Within r2SCAN+rVV10 with independent particles and HSE06's gap, at long wavelengths, PtSnSe [No. 198] (gap: HSE06, wavelength: 589, thickness: 500) is found to have a long-wavelength refractive index (IPA) of 4.47 and a long-wavelength birefringence in the independent-particle approximation of 0.000.
Ta2O3Br3 [No. 38] (gap: G0W0, wavelength: 421, thickness: 500) was studied in r2SCAN with independent particles and G0W0's gap, at long wavelengths, where its long-wavelength refractive index (IPA) equals 1.88 and its long-wavelength birefringence in the independent-particle approximation equals 0.145.
Cs2LiTaO4 [No. 29] (gap: HSE06, wavelength: 470, thickness: 500) was studied in r2SCAN with independent particles and HSE06's gap, at long wavelengths, where its long-wavelength refractive index (IPA) equals 1.77 and its long-wavelength birefringence in the independent-particle approximation equals 0.002.
Ti2O3 [No. 61] (gap: own, wavelength: 880, thickness: 30) was studied in r2SCAN+U with independent particles and r2SCAN+U's gap, at long wavelengths, where its long-wavelength refractive index (IPA) equals 2.58 and its long-wavelength birefringence in the independent-particle approximation equals 0.076.
Cs2HgCdF6 [No. 225] (gap: HSE06, wavelength: 589, thickness: 500) was studied in r2SCAN with independent particles and HSE06's gap, at long wavelengths, where its long-wavelength refractive index (IPA) equals 1.62 and its long-wavelength birefringence in the independent-particle approximation equals 0.000.
NaSi2N3 [No. 36] (gap: HSE06, wavelength: 589, thickness: 500) was studied in r2SCAN+rVV10 with independent particles and HSE06's gap, at long wavelengths, where its long-wavelength refractive index (IPA) equals 1.93 and its long-wavelength birefringence in the independent-particle approximation equals 0.051.
Within r2SCAN with independent particles and HSE06's gap, at long wavelengths, BaGeO2 [No. 63] (gap: HSE06, wavelength: 589, thickness: 500) is found to have a long-wavelength refractive index (IPA) of 2.42 and a long-wavelength birefringence in the independent-particle approximation of 1.276.
Within r2SCAN with independent particles and G0W0's gap, at long wavelengths, 3R-AgScO2 (gap: G0W0, wavelength: 193, thickness: 500) is found to have a long-wavelength refractive index (IPA) of 2.20 and a long-wavelength birefringence in the independent-particle approximation of 0.095.